Compound & Space group & Case & Functional & Remark & Result \\
\hline
RuH(PF$_3$)(ads) → RuH(ads) + PF$_3$(ads) on RuAl(100) with Al termination & - & - & harmonic transition-state theory on RPBE//rev-vdW-DF2 & an adsorbate has partly split & log10(k$_{rev}$/s⁻¹) at 300 °C, per site at unit coverages 1.1 \\
S-for-Si substitution at the fluorite CoSi$_2$ Σ3 (112)[1$\bar{1}$0] STGB & - & solute at its minimum-energy site, area per solute 1.04 nm² & DFT-r2SCAN & - & r$_{min}$(S–Co) measured from the solute 2.18 angstrom; r$_{min}$(S–Si) measured from the solute 2.33 angstrom; Bader charge of the S solute -0.82 e; S solute Voronoi volume 14.4 Å3 \\
H-ended Si(111), one H bonded to each top-layer Si atom & - & reaction Si-H* + MoO2Cl2 → Si-MoO2Cl* + HCl (ligand exchange on a hydrogen-ended surface), 1.15 nm² surface cell & transition-state theory on HSE06-D3(BJ)//r²SCAN+rVV10 & not checked against measurements & log10 k (s⁻¹) for barrier crossing from the adsorbed state, 300 °C 0.9; log10 k (s⁻¹) for barrier crossing from the adsorbed state, 400 °C 2.6 \\
stack of α-In2Se3 (fourfold side up), α-In2Se3 (fourfold side down) and α-In2Se3 (fourfold side down) (bottom to top) in AcBbA BaAcB AbBcA stacking & - & atomic planes listed from the bottom, A/B/C for anions and a/b/c for cations & rev-vdW-DF2 with spin-orbit coupling & not checked against measurements; rough, as the gap is nearly or fully closed & ΔV (electrostatic potential averaged over atomic sites, layer 2 − layer 1, counted from the bottom) 165.7 mV; ΔV (electrostatic potential averaged over atomic sites, layer 3 − layer 2, counted from the bottom) -755.5 mV \\
W2OsB2 & Pnnm & r2SCAN structure, axes c < a < b & HSE06 + Boltzmann transport with a constant mean free path & not checked against measurements & transverse orbital magnetoresistance Δρ/ρ at Bλ = 100 T nm (averaged over three axes) 3.8 %; transverse orbital magnetoresistance Δρ/ρ at Bλ = 1000 T nm (averaged over three axes) 74 %; orbital magnetoresistance with field parallel to current (average of three axes, B times mean free path = 100 T nm) 2.3 %; orbital magnetoresistance with field parallel to current (average of three axes, B times mean free path = 1000 T nm) 30 % \\
amorphous Al$_2$O$_3$ film surface with an areal OH density of 7.2/nm² & - & reaction O-H* + MoO2Cl2 → O-MoO2Cl* + HCl at a full inhibitor layer of ethanethiol (bound by EtSH + OH* → C2H5S* + H2O; 4.5 per nm²), 1.11 nm² supercell & optB88-vdW//r²SCAN+rVV10 & not checked against measurements; one patch of a glass that a learned potential made; the slab has a lower form & adsorbed-product state energy with respect to the isolated reactants -0.26 eV \\
clean Ru(0001) & - & reaction Hf(MeCp)2Me(OMe) → Hf(MeCp)2(OMe)* + Me* (Hf(MeCp)2Me(OMe) = methoxo(methyl)bis(methylcyclopentadienyl)hafnium) at a full inhibitor layer of butylphosphonic acid (bound by BuPO3H2 → PC4H10O3* + ½ H2; 5.7 per nm²), less one molecule per cell,, 1.57 nm² supercell, gas pressure 10 Pa & transition-state theory on r²SCAN+rVV10 & not checked against measurements; a surface atom is drawn up, over an unknown barrier; from a constrained structure, not a true saddle; the final products' energy is unknown; the reference layer relaxed to a lower form; with estimated vibrations & base-10 logarithm of the per-site net rate in s⁻¹ at 150 °C, assuming no competing reactions -85.9; base-10 logarithm of the per-site net rate in s⁻¹ at 250 °C, assuming no competing reactions -70.3; base-10 logarithm of the per-site net rate in s⁻¹ at 350 °C, assuming no competing reactions -59.8 \\
amorphous InGaZnO$_4$ cooled from the melt at 3 K/ps & - & In atom (bonded to 5 O; to 6 O without the defect; 2.39 Å from the defect) at an O vacancy (charge 0; the missing O was bonded to 3 In; nearest metals In at 1.7 Å, In at 2.1 Å, In at 2.4 Å, Ga at 2.9 Å and Ga at 3.5 Å) & DFT-r2SCAN & such values missed their lab check, which had only other elements; a learned potential made the glass & nuclear quadrupole interaction constant C_Q(¹¹⁵In) 389 MHz; η$_Q$ 0.21 \\
amorphous SiO2 with 4.1 OH per nm² & - & reaction O-H* + Si(OH)(OtBu)3 → O-Si(OH)(OtBu)2* + tBuOH (Si(OH)(OtBu)3 = tris(tert-butoxy)(hydroxy)silane), 1.45 nm² cell & optB88-vdW//r²SCAN+rVV10 & r2SCAN+rVV10 missed its lab check on barriers; one patch of a glass that a learned potential made; the slab has a lower form & activation barrier from the adsorbed state 1.48 eV; transition-state energy relative to the separated reactants -0.39 eV \\
sp²-bonded amorphous BN & - & one He atom, at rest in the lowest-energy site of one cell, centered 3.14 Å from the nearest atom of the pristine glass, shortest contact He–B 3.14 Å & r²SCAN+rVV10 & the glass is a bond-switching model & largest harmonic wavenumber of the guest species with the host immobilized 110 1/cm; harmonic wavenumber ν̃ of the 2nd highest guest mode in a rigid glass matrix 90 1/cm \\
amorphous HfO$_2$ film surface with an areal OH density of 6.7/nm² & - & reaction [I]* + HfCp(NMe2)3 → NMe2* + [I]Hf(C5H5)(NMe2)2 (HfCp(NMe2)3 = (cyclopentadienyl)tris(dimethylamido)hafnium) at a full inhibitor layer of iodoethane (bound by EtI → C2H5* + I*; 1.7 per nm²), less one molecule per cell,, 1.19 nm² supercell & r²SCAN+rVV10 & one patch of a glass that a learned potential made & shorter reacting Hf-I distance at the transition state 2.98 angstrom; longer of the two reacting Hf-I distances at the TS 3.71 angstrom; shorter reacting N-Hf distance at the transition state 2.14 angstrom; longer of the two reacting N-Hf distances at the TS 3.22 angstrom \\
polar orthorhombic ZrO$_2$ containing Si on 6.25% of cation sites and uncompensated V_O on 1.56% of O sites & - & stress-free, single Zr$_{30}$Si$_2$O$_{63}$ special quasirandom structure, collective polarization reversal through the Pbcm intermediate with oxygen crossing the cation planes & DFT-r2SCAN & the same calculation in r2SCAN+rVV10 missed its lab check; real films switch at far lower fields & intrinsic coercive field from the maximum slope of the switching path, forward 31.7 MV/cm; backward-switching intrinsic E$_c$, from the steepest gradient of the energy–polarization path 18.3 MV/cm \\
H⁻ production by DEA to gas-phase PtH$_2$ with PtH as the neutral fragment & - & - & r²SCAN-D4//ωB97X-D3(BJ) & not checked against measurements; includes a large, rough spin-orbit shift & thermochemical reaction threshold ΔE(0 K) 2.52 eV \\
dinickel silicide & Pnma & substitutional cobalt on the nickel site, Ni 4c site with nearest-neighbor Si at 2.32 Å & RPBE + defect scattering theory & not checked against measurements & direction-averaged residual resistivity per atomic percent in the dilute limit 5.17 μΩ cm per at.% \\
the gas-phase reaction ZrH(NMe2)3 → Zr(NMe2)3 + H & - & - & a collision-limit estimate on PBE0-D3(BJ) & not checked against measurements & log10 of the upper-bound first-order rate constant (s⁻¹) in the high-pressure limit at 200 °C -17.4; log10 of the upper-bound first-order rate constant (s⁻¹) in the high-pressure limit at 300 °C -11.5; log10 of the upper-bound first-order rate constant (s⁻¹) in the high-pressure limit at 400 °C -7.3 \\
dissociation of adsorbed N2H4 into adsorbed NH2NH and H on F-precovered Mo(110) (10.7 F atoms per nm²) & - & 1.12 nm² cell & rev-vdW-DF2 & the layer has a lower arrangement that the search missed; the layer rearranges into a higher form than its reference, and a lower one may exist & TS N···H distance (bond cleavage) 1.32 angstrom; rigid-slab imaginary frequency at the first-order saddle point, given as a positive number 1224 1/cm; net Bader charge of the adsorbate at the transition state -0.14 e; ZPE correction to the forward barrier -0.20 eV \\
Al-terminated Al$_3$Ti(110) with an adlayer of C$_6$H$_6$ & - & surface cell area 1.87 nm² & rev-vdW-DF2 & not checked against measurements; at best metastable in rev-vdW-DF2; a forced packing, past saturation; lies above a mixture of thinner and denser layers in rev-vdW-DF2 & mean adsorption energy (per adsorbate, negative for favorable adsorption) at a surface density of 3.7 nm⁻² 0.79 eV \\
homogeneous gas reaction HfF$_4$ + H → HfF$_3$ + HF (abstraction by H) & - & - & PW6B95-D3(BJ)//ωB97X-D3(BJ) & the same calculation in ωB97M-V missed its lab check on transition metals' reaction enthalpies; strong spin-orbit coupling is left out & enthalpy change from reactants to products at 298 K 94.7 kJ mol⁻¹ \\
wurtzite GaN & P63mc & Si on Ga's site, charge +1, C3v symmetry, atom: the defect's Si, with 4 N as neighbours & DFT-r2SCAN & - & Einstein wavenumber ν̃_E in the stiffest direction with the remaining atoms held fixed 540 1/cm; ν̃_E (intermediate-stiffness axis, all other atoms fixed) 539 1/cm; ν̃_E (softest axis, all other atoms fixed) 528 1/cm \\
4H-carborundum & - & pair made of substitutional aluminum on the silicon site and an interstitial hydrogen atom, 4H polytype, charge -1, spin 1/2, on the quasi-cubic site of Si, about Cs symmetry, nucleus: Al with 4 C at 1.97 to 1.99 Å, part of the defect, 2.38 Å from the atom with the most spin & DFT-HSE06 & this charge is never the stable one; the isotropic part lacks core polarization & ²⁷Al principal hyperfine constant A$_{ii}$ (smallest in magnitude) 24.8 MHz; intermediate-magnitude principal value of the ²⁷Al hyperfine tensor 25.2 MHz; ²⁷Al principal hyperfine constant A$_{ii}$ (largest in magnitude) 30.7 MHz \\
amorphous HfO$_2$ layer contacted on both sides by W(110) & - & mean line of the regular W atoms inside the electrode in a stack & LAK ΔSCF on r²SCAN geometries & one small model of the interface; the stack has a lower, rebuilt form & binding energy of the tungsten 4f7/2 core level from the Fermi energy, calibrated using one experimental line 31.16 eV \\
cyclo[C(CH$_2$CH$_3$)(SiCl$_3$)CHCHCHCH]* dissociation to (EtCp)* and SiCl$_3$* over Ru/Si-terminated RuSi(110) in the CsCl structure & - & - & harmonic transition-state theory on RPBE//rev-vdW-DF2 & a much lower path may exist; the reactant is unbound in this method, so this means little & log10 k$_f$(200 °C) in s⁻¹ -1.8; log10 k$_f$(300 °C) in s⁻¹ 1.0; log10 k$_f$(400 °C) in s⁻¹ 2.9 \\
the aqueous half-reaction [Ge(OH)4] + 2 H⁺ + 2 e⁻ ⇌ [Ge(OH)2(H2O)] + H2O & - & - & r²SCAN-D4/SMD//B3LYP-D4 with 12 explicit outer waters & the method's mean absolute error on like measurements is 0.30 V & standard redox potential (vs. SHE) -0.36 V \\
the gas-phase reaction [InFCl2]2 → 2 InFCl2 & - & - & a collision-limit estimate on r²SCAN-D4//PBE0-D3(BJ) & not checked against measurements & log10 of the upper-bound first-order rate constant (s⁻¹) in the high-pressure limit at 200 °C -2.1; log10 of the upper-bound first-order rate constant (s⁻¹) in the high-pressure limit at 300 °C 1.7; log10 of the upper-bound first-order rate constant (s⁻¹) in the high-pressure limit at 400 °C 4.4 \\